DFT results

crystal  system  method  remark  result
bare noncrystalline HfO2  reaction Ru(tmm)(CO)3 → RuC7H6O3* (in which its C bonds to the surface's O; Ru(tmm)(CO)3 = tricarbonyl(trimethylenemethane)ruthenium), 1.19 nm² surface unit cell  ωB97M-V//r2SCAN+rVV10  r2SCAN+rVV10 missed its lab check on barriers; one patch of a glass that a learned potential made; the adsorbed molecule has a nearly broken bond  activation barrier (from the adsorbed state) 0.38 eV
(2×2) oxygen-covered Ru(0001) surface (¼ ML in threefold hcp sites)  reaction [C4H9S]* + Ru(EtCp)2 → EtCp* + [C4H9S]Ru(EtCp) (Ru(EtCp)2 = bis(ethylcyclopentadienyl)ruthenium) at a full inhibitor layer of butanethiol (bound by BuSH → C4H9S* + ½ H2; 5.7 per nm²), less one molecule per cell,, surface cell area 1.76 nm², p = 10 Pa  transition-state theory on r2SCAN+rVV10  not checked against measurements; an inhibitor lifts off the surface, over an unknown barrier; from a constrained structure, not a true saddle; the reference layer relaxed to a lower form; with estimated vibrations  log10 of the prefactor of the reaction from the adsorbed state in s⁻¹ (250 °C) 14.1; log10 of the rate constant of the reaction from the adsorbed state in s⁻¹ (250 °C) -33.8
W(110) with a (2×1) array of threefold-coordinated O adatoms at a coverage of 0.5 ML  reaction [C6H6N]* + Hf(NMe2)4 → NMe2* + [C6H6N]Hf(NMe2)3 (Hf(NMe2)4 = tetrakis(dimethylamido)hafnium) at a full inhibitor layer of aniline (bound by aniline → C6H6N* + ½ H2; 3.5 per nm²), less one molecule per cell,, surface cell area 1.70 nm², p = 10 Pa  transition-state theory on rev-vdW-DF2//r2SCAN+rVV10  not checked against measurements; from a constrained structure, not a true saddle; with estimated vibrations  log10 of the rate constant of the reaction from the adsorbed state in s⁻¹ (250 °C) -13.6
amorphous SiO2 with 4.1 OH per nm², carrying the product of O-H* + Ru(acac)2(CO)2 → O-Ru(acac)(CO)2* + Hacac  reaction Ru(acac)(CO)2* + H2 → RuH(CO)2* + Hacac, 1.45 nm² surface unit cell  r2SCAN+rVV10  one patch of a glass that a learned potential made; the precursor's own reaction is doubtful; the slab has a lower form  length of the new Ru-H bond in the product 1.55 Å
clean copper (111) surface  reaction Ru(tmm)(CO)3 → Ru(tmm)(CO)2* + CO* (Ru(tmm)(CO)3 = tricarbonyl(trimethylenemethane)ruthenium) at a full inhibitor layer of butyltrihydroxysilane (bound by Si(nBu)(OH)3 → SiC4H11O3* + ½ H2; 5.4 per nm²), 1.48 nm² surface unit cell  rev-vdW-DF2//r2SCAN+rVV10  not checked against measurements; a surface atom is drawn up, over an unknown barrier; from a constrained structure, not a true saddle; its electronic state is in doubt; the reference layer relaxed to a lower form  transition-state energy (relative to the separated reactants) 3.46 eV; activation barrier (from the adsorbed state) 3.69 eV; shift of the transition-state energy by the inhibitor (inhibited less uninhibited surface, each at its best site) 3.51 eV
TiN (100), bare  reaction ZrCp(NMe2)3 → C11H22N3Zr* + H* (by C-H scission, with the H going to the surface's N; ZrCp(NMe2)3 = (cyclopentadienyl)tris(dimethylamido)zirconium), surface cell area 1.16 nm², p = 10 Pa  transition-state theory on optB88-vdW//r2SCAN+rVV10  r2SCAN+rVV10 missed its lab check on sticking probabilities; crowded by its periodic images; the product can fall back, so it assumes a further step that takes 1 s; with estimated vibrations  log10 of the net rate per site in s⁻¹, ignoring competing reactions (150 °C) -11.6; log10 of the net rate per site in s⁻¹, ignoring competing reactions (250 °C) -9.2; log10 of the net rate per site in s⁻¹, ignoring competing reactions (350 °C) -9.6; log10 of the net rate per site in s⁻¹, ignoring competing reactions (450 °C) -10.8
bare C54-TiSi2(001)  reaction Hf(NMe2)4 → C8H23HfN4* + H* (by C-H scission; Hf(NMe2)4 = tetrakis(dimethylamido)hafnium) at a full inhibitor layer of (dimethylamino)trimethylsilane (bound by SiMe3(NMe2) → SiC3H9* + C2H6N*; 1.3 per nm²), 1.57 nm² cell, gas at 10 Pa  transition-state theory on rev-vdW-DF2//r2SCAN+rVV10  not checked against measurements; assumes that the H is carried off; the slab has a lower form; with estimated vibrations  log10 of the net rate per site in s⁻¹, ignoring competing reactions (150 °C) -10.8; log10 of the net rate per site in s⁻¹, ignoring competing reactions (250 °C) -10.1; log10 of the net rate per site in s⁻¹, ignoring competing reactions (350 °C) -9.6